Simulation summary

With PBE0-D3(BJ)//ωB97X-D3(BJ), we obtain for the gas-phase dissociation SiF3(hfac) → SiF2(hfac) + F (hfac: hexafluoroacetylacetonato) (remark: not checked against measurements) a dissociation energy at 0 K of 4.21 eV.
With B2GP-PLYP-D3(BJ)//ωB97X-D3(BJ), we obtain for bond scission in a free C2H5Br molecule to form CH2Br and CH3 (parent molecule: bromoethane) (remark: not checked against measurements) a dissociation energy at 0 K of 3.74 eV.
Calculations on the gas-phase dissociation IrH(chd) → IrH + chd (chd: 1,3-cyclohexadiene) with r2SCAN-D4//ωB97X-D3(BJ) (remark: not checked against measurements) yield a dissociation energy at 0 K of 3.25 eV.
Calculations on the gas-phase dissociation ZrCpH → ZrH + Cp with B2GP-PLYP-D3(BJ)//ωB97X-D3(BJ) (remark: not checked against measurements; a ground state's spin is unsure) yield a dissociation energy at 0 K of 4.95 eV.
With B2GP-PLYP-D3(BJ)//ωB97X-D3(BJ), we obtain for the gas-phase dissociation SnCl4(py) → SnCl4 + pyridine (py: pyridine) (remark: not checked against measurements) a dissociation energy at 0 K of 0.75 eV.
Calculations on the gas-phase dissociation APTES → Si(OEt)3 + NH2CH2CH2CH2 (parent molecule: (3-aminopropyl)triethoxysilane) with ωB97M-V//ωB97X-D3(BJ) (remark: not checked against measurements) yield a dissociation energy at 0 K of 4.15 eV.
With CCSD(T)//ωB97X-D3(BJ), we obtain for cleavage of the ScO–Cl bond in gas-phase ScOCl (remark: not checked against measurements) a dissociation energy at 0 K of 4.75 eV.
Calculations on the gas-phase dissociation SiMe2(nBu) → SiMe(nBu) + CH3 with ωB97M-V//ωB97X-D3(BJ) (remark: not checked against measurements) yield a dissociation energy at 0 K of 2.60 eV.
Calculations on the gas-phase dissociation AsH2(OtBu) → AsH(OtBu) + H with PBE0-D3(BJ)//ωB97X-D3(BJ) (remark: not checked against measurements) yield a dissociation energy at 0 K of 2.79 eV.
With r2SCAN-D4//ωB97X-D3(BJ), we obtain for the gas-phase dissociation InMe2(OH) → InMe2 + OH (remark: not checked against measurements) a dissociation energy at 0 K of 3.85 eV.
Calculations on the gas-phase dissociation GaMe(SH) → GaMe + SH with B2GP-PLYP-D3(BJ)//ωB97X-D3(BJ) (remark: not checked against measurements) yield a dissociation energy at 0 K of 2.05 eV.
Calculations on bond scission in a free SbCl3(PH3) molecule to form SbCl3 and PH3 with PBE0-D3(BJ)//ωB97X-D3(BJ) (remark: not checked against measurements) yield a dissociation energy at 0 K of 0.21 eV.